Computed values

Crystal; Case; Theory; Remark; Adsorption energy penalty vs. the clean surface (positive = weaker binding) [eV]
HCOO* on Ru(10-15) at an acac precoverage of 1.8 nm⁻²; 1.69 nm² cell, acac: acetylacetonate; RPBE//rev-vdW-DF2; "the same calculation in rev-vdW-DF2 missed its lab check on clean surfaces; the clean surface's cell may differ in width"; 0.17